First-principles data

## gaseous SiMe3(OiPr), name: isopropoxytrimethylsilane
ωB97X-D3(BJ) results
widest C–Si–O angle: 110 °